r2SCAN gives Rb3BaBiP4O14 (space group P21) a pressure coefficient of the band gap dE_g/dP of 70.6 meV/GPa, a computed derivative of the band gap with respect to ln V of -2.49 eV, a computed hydrostatic deformation potential of the lowest direct gap (dE/d ln V) of -2.86 eV and a B of 35.2 GPa.

r²SCAN+rVV10 gives Ba5P3H (space group P63/mcm) a pressure coefficient of the band gap dE_g/dP of -24.9 meV/GPa, a computed derivative of the band gap with respect to ln V of 0.89 eV, a computed hydrostatic deformation potential of the lowest direct gap (dE/d ln V) of 0.89 eV and a B of 35.6 GPa.

r2SCAN predicts that Ag2GeS3 (space group Cmc21) has a pressure coefficient of the band gap dE_g/dP of 31.9 meV/GPa, a computed derivative of the band gap with respect to ln V of -1.77 eV, a computed hydrostatic deformation potential of the lowest direct gap (dE/d ln V) of -2.21 eV and a B of 55.6 GPa.

r²SCAN+rVV10 gives Y2BaTe4 (space group Pnma) a pressure coefficient of the band gap dE_g/dP of -70.7 meV/GPa, a computed derivative of the band gap with respect to ln V of 3.11 eV, a computed hydrostatic deformation potential of the lowest direct gap (dE/d ln V) of 3.11 eV and a B of 44.0 GPa.

r²SCAN+U predicts that ZnMnSnO4 (space group P4122) has a pressure coefficient of the band gap dE_g/dP of 8.7 meV/GPa, a computed derivative of the band gap with respect to ln V of -1.34 eV, a computed hydrostatic deformation potential of the lowest direct gap (dE/d ln V) of -1.34 eV, a d(log moment)/d(log volume) of 0.03 and a B of 154 GPa.

r²SCAN+U predicts that NbCr2Sr3O9 (space group P-3m1) has a pressure coefficient of the band gap dE_g/dP of -0.5 meV/GPa, a computed derivative of the band gap with respect to ln V of 0.08 eV, a computed hydrostatic deformation potential of the lowest direct gap (dE/d ln V) of -0.16 eV, a d(log moment)/d(log volume) of 0.47 and a B of 183 GPa.

r²SCAN+rVV10 gives C9H10HoNO9 (space group P-1) (remark: 4f levels left out) a pressure coefficient of the band gap dE_g/dP of -85.7 meV/GPa, a computed derivative of the band gap with respect to ln V of 1.53 eV, a computed hydrostatic deformation potential of the lowest direct gap (dE/d ln V) of 1.26 eV and a B of 17.9 GPa.

r²SCAN+U+rVV10 gives nickel dioxide (space group P63mc) a pressure coefficient of the band gap dE_g/dP of -63.5 meV/GPa, a computed derivative of the band gap with respect to ln V of 2.95 eV, a computed hydrostatic deformation potential of the lowest direct gap (dE/d ln V) of 1.65 eV and a B of 46.5 GPa.

r2SCAN predicts that V3CuO8 (space group P-1) has a pressure coefficient of the band gap dE_g/dP of -14.9 meV/GPa, a computed derivative of the band gap with respect to ln V of 0.53 eV, a computed hydrostatic deformation potential of the lowest direct gap (dE/d ln V) of -0.39 eV, a d(log moment)/d(log volume) of -0.12 and a B of 35.7 GPa.

r2SCAN gives Ruddlesden–Popper Zr2Ba3O7 a pressure coefficient of the band gap dE_g/dP of 17.0 meV/GPa, a computed derivative of the band gap with respect to ln V of -2.22 eV, a computed hydrostatic deformation potential of the lowest direct gap (dE/d ln V) of -0.90 eV and a B of 130 GPa.

r2SCAN gives Al2GaScO6 (space group C2/c) a pressure coefficient of the band gap dE_g/dP of 37.2 meV/GPa, a computed derivative of the band gap with respect to ln V of -6.66 eV, a computed hydrostatic deformation potential of the lowest direct gap (dE/d ln V) of -6.77 eV and a B of 179 GPa.

r2SCAN predicts that high-temperature barium germanate has a pressure coefficient of the band gap dE_g/dP of 54.0 meV/GPa, a computed derivative of the band gap with respect to ln V of -2.98 eV, a computed hydrostatic deformation potential of the lowest direct gap (dE/d ln V) of -1.65 eV and a B of 55.1 GPa.

r²SCAN+rVV10 predicts that PdK2Te2 (space group Immm) has a pressure coefficient of the band gap dE_g/dP of -38.4 meV/GPa, a computed derivative of the band gap with respect to ln V of 1.00 eV, a computed hydrostatic deformation potential of the lowest direct gap (dE/d ln V) of -0.61 eV and a B of 25.9 GPa.

r²SCAN+U gives MnCaB2O5 (space group P21/c) a pressure coefficient of the band gap dE_g/dP of 4.0 meV/GPa, a computed derivative of the band gap with respect to ln V of -0.41 eV, a computed hydrostatic deformation potential of the lowest direct gap (dE/d ln V) of -0.47 eV, a d(log moment)/d(log volume) of 0.09 and a B of 102 GPa.

r2SCAN gives Nb2ZnSr6O12 (space group C2/m) a pressure coefficient of the band gap dE_g/dP of -16.8 meV/GPa, a computed derivative of the band gap with respect to ln V of 2.07 eV and a B of 123 GPa.

r²SCAN+rVV10 gives C10H24N2O2 (space group P21) a pressure coefficient of the band gap dE_g/dP of 172 meV/GPa, a computed derivative of the band gap with respect to ln V of -2.14 eV, a computed hydrostatic deformation potential of the lowest direct gap (dE/d ln V) of -2.45 eV and a B of 12.4 GPa.

r2SCAN gives ZnCaSrAsP (space group Cmc21) a pressure coefficient of the band gap dE_g/dP of -37.0 meV/GPa, a computed derivative of the band gap with respect to ln V of 1.87 eV and a B of 50.6 GPa.

r2SCAN gives ordered Mg0.75Zn0.25O (space group P-43m) a pressure coefficient of the band gap dE_g/dP of 33.5 meV/GPa, a computed derivative of the band gap with respect to ln V of -4.39 eV, a computed hydrostatic deformation potential of the lowest direct gap (dE/d ln V) of -4.40 eV and a B of 131 GPa.

r²SCAN+U predicts that Fe2B2O5 (space group P-1) has a pressure coefficient of the band gap dE_g/dP of 5.4 meV/GPa, a computed derivative of the band gap with respect to ln V of -0.65 eV, a computed hydrostatic deformation potential of the lowest direct gap (dE/d ln V) of 2.25 eV, a d(log moment)/d(log volume) of 0.02 and a B of 119 GPa.

r2SCAN gives Hf2TiPt4Sb4 (space group I-42m) a pressure coefficient of the band gap dE_g/dP of 16.9 meV/GPa, a computed derivative of the band gap with respect to ln V of -2.18 eV, a computed hydrostatic deformation potential of the lowest direct gap (dE/d ln V) of -1.24 eV and a B of 129 GPa.

r²SCAN+rVV10 predicts that Sb2Te3 (space group C2/m) has a pressure coefficient of the band gap dE_g/dP of -172 meV/GPa, a computed derivative of the band gap with respect to ln V of 3.23 eV, a computed hydrostatic deformation potential of the lowest direct gap (dE/d ln V) of 3.85 eV and a B of 18.8 GPa. Measurements on Sb2Te3 (R-3m) find a bulk modulus of 44.8 GPa (single crystal).

r²SCAN+rVV10 gives arsenic dioxide (space group P-1) a pressure coefficient of the band gap dE_g/dP of 19.7 meV/GPa, a computed derivative of the band gap with respect to ln V of -0.54 eV, a computed hydrostatic deformation potential of the lowest direct gap (dE/d ln V) of -1.78 eV and a B of 27.6 GPa.

r2SCAN predicts that LaAsS3 (space group Pna21) has a pressure coefficient of the band gap dE_g/dP of -67.3 meV/GPa, a computed derivative of the band gap with respect to ln V of 3.08 eV, a computed hydrostatic deformation potential of the lowest direct gap (dE/d ln V) of 1.63 eV and a B of 45.8 GPa.

r²SCAN+rVV10 predicts that C22H16F6O2S2 (space group P-1) has a pressure coefficient of the band gap dE_g/dP of -20.9 meV/GPa, a computed derivative of the band gap with respect to ln V of 0.24 eV, a computed hydrostatic deformation potential of the lowest direct gap (dE/d ln V) of 0.37 eV and a B of 11.6 GPa.

r²SCAN+U gives NiP2O7 (space group P21) a pressure coefficient of the band gap dE_g/dP of 51.8 meV/GPa, a computed derivative of the band gap with respect to ln V of -4.29 eV, a computed hydrostatic deformation potential of the lowest direct gap (dE/d ln V) of -4.36 eV and a B of 82.9 GPa.

r²SCAN+rVV10 gives CH4N5Cl (space group Cc) a pressure coefficient of the band gap dE_g/dP of -37.1 meV/GPa, a computed derivative of the band gap with respect to ln V of 0.49 eV, a computed hydrostatic deformation potential of the lowest direct gap (dE/d ln V) of 0.84 eV and a B of 13.3 GPa.

r²SCAN+rVV10 predicts that Cu2MoTe4 (space group I-42m) has a pressure coefficient of the band gap dE_g/dP of -94.1 meV/GPa, a computed derivative of the band gap with respect to ln V of 2.38 eV, a computed hydrostatic deformation potential of the lowest direct gap (dE/d ln V) of 2.34 eV and a B of 25.3 GPa.

r2SCAN predicts that GaMgF5 (space group P212121) has a pressure coefficient of the band gap dE_g/dP of 59.7 meV/GPa, a computed derivative of the band gap with respect to ln V of -4.40 eV, a computed hydrostatic deformation potential of the lowest direct gap (dE/d ln V) of -4.47 eV and a B of 73.8 GPa.

r2SCAN predicts that BiYO2S (space group P3m1) has a pressure coefficient of the band gap dE_g/dP of 3.0 meV/GPa, a computed derivative of the band gap with respect to ln V of -0.34 eV, a computed hydrostatic deformation potential of the lowest direct gap (dE/d ln V) of -1.01 eV and a B of 114 GPa.

r2SCAN predicts that Al5C3N (space group P63/mmc) has a pressure coefficient of the band gap dE_g/dP of 0.3 meV/GPa, a computed derivative of the band gap with respect to ln V of -0.05 eV, a computed hydrostatic deformation potential of the lowest direct gap (dE/d ln V) of 0.10 eV and a B of 180 GPa.

r²SCAN+rVV10 gives SnTl4Te3 (space group I4/mcm) a pressure coefficient of the band gap dE_g/dP of -61.3 meV/GPa, a computed derivative of the band gap with respect to ln V of 2.06 eV, a computed hydrostatic deformation potential of the lowest direct gap (dE/d ln V) of 2.06 eV and a B of 33.6 GPa.

r2SCAN predicts that Cu2Te2O5Cl2 (space group P-4) has a pressure coefficient of the band gap dE_g/dP of -2.5 meV/GPa, a computed derivative of the band gap with respect to ln V of 0.06 eV, a computed hydrostatic deformation potential of the lowest direct gap (dE/d ln V) of -0.27 eV, a d(log moment)/d(log volume) of 0.13 and a B of 25.5 GPa.